Calculated properties

amorphous Al₂O₃ with 7.2×10¹⁴ OH/cm², bis(ethylbenzene)molybdenum adsorbed on a full inhibitor layer of acetylacetone (enol) (bound by Hacac + OH* → C5H7O2* + H2O; 3.6 per nm²), 1.11 nm² of surface per supercell / rev-vdW-DF2//r²SCAN+rVV10 (remark: not checked against measurements; crowded by its periodic images; one patch of a glass that a learned potential made; the slab has a lower form) / adsorption energy of the intact molecule, negative when bound -0.77 eV
Ru (0001), bare, dichlorobis(cyclopentadienyl)hafnium adsorbed on a full inhibitor layer of bis(dimethylamino)dimethylsilane (bound by SiMe2(NMe2)2 → SiC6H17N2* + ½ H2; 1.9 per nm²), 1.57 nm² of surface per supercell / rev-vdW-DF2//r²SCAN+rVV10 (remark: not checked against measurements) / adsorption energy of the intact molecule, negative when bound -0.57 eV
Cu (111), bare, imidazole adsorbed, 0.88 nm² of surface per supercell / optB88-vdW//r²SCAN+rVV10 (remark: not checked against measurements) / adsorption energy of the intact molecule, negative when bound -0.88 eV
W (110), bare, methoxo(methyl)bis(methylcyclopentadienyl)hafnium adsorbed on a full inhibitor layer of acetic acid (bound by AcOH → C2H3O2* + ½ H2; 7.4 per nm²), less one molecule per cell,, 1.48 nm² of surface per supercell / rev-vdW-DF2//r²SCAN+rVV10 (remark: not checked against measurements) / adsorption energy of the intact molecule, negative when bound -0.46 eV
amorphous Si3N4 with 4.3 NH2 and 4.3 NH per nm², PH3 adsorbed, 1.16 nm² cell / rev-vdW-DF2//r²SCAN+rVV10 (remark: not checked against measurements; one patch of a glass that a learned potential made; the slab has a lower form) / adsorption energy of the intact molecule, negative when bound -0.31 eV
amorphous SiO₂ with 4.1×10¹⁴ OH/cm², HfCl4 adsorbed on a full inhibitor layer of benzotriazole (bound by benzotriazole + OH* → C6H4N3* + H2O; 2.1 per nm²), less one molecule per cell,, 1.45 nm² of surface per supercell / ωB97M-V//r²SCAN+rVV10 (remark: not checked against measurements; one patch of a glass that a learned potential made; the reference layer relaxed to a lower form; the slab has a lower form) / adsorption energy of the intact molecule, negative when bound -1.56 eV
bare (100) face of TiN, MoCl5 adsorbed on a full inhibitor layer of CF3COOH (bound by CF3COOH → C2O2F3* + ½ H2; 5.6 per nm²), less one molecule per cell,, 1.78 nm² of surface per supercell / r²SCAN+rVV10 (remark: not checked against measurements) / adsorption energy of the intact molecule, negative when bound -0.51 eV
amorphous HfO₂ with 6.7×10¹⁴ OH/cm², (cyclopentadienyl)tris(dimethylamido)hafnium adsorbed on a full inhibitor layer of butanethiol (bound by BuSH + OH* → C4H9S* + H2O; 3.3 per nm²), 1.19 nm² of surface per supercell / ωB97M-V//r²SCAN+rVV10 (remark: not checked against measurements; one patch of a glass that a learned potential made) / adsorption energy of the intact molecule, negative when bound -1.01 eV